Formula  System  Functional  Result
[Ge(C₇H₄O₃)(OH)₃]⁻ anion in water  trigonal bipyramidal, singlet, ligand bound by 1 carboxyl O and 1 phenolic O; ligand, in any protonation state: salicylate  ωB97M-V/SMD//B3LYP-D4 with no outer waters  intrinsic atomic orbital (IAO) charge of the Ge atom 1.73 e; intrinsic atomic orbital charge on the salicylate ligand -1.22 e; mean partial charge per coordinated hydroxide in the intrinsic atomic orbital basis -0.50 e; maximum hydrogen IAO charge 0.404 e
[Ge(C₂H₄NO₂)₂(OH)₄]²⁻(aq)  octahedral, singlet, ligand bound by 2 amine N; ligand, in any protonation state: glycinate  ωB97M-V/SMD//B3LYP-D4 with no outer waters  intrinsic atomic orbital (IAO) charge of the Ge atom 1.62 e; mean intrinsic atomic orbital charge per glycinate ligand -0.69 e; mean partial charge per coordinated hydroxide in the intrinsic atomic orbital basis -0.56 e; maximum hydrogen IAO charge 0.382 e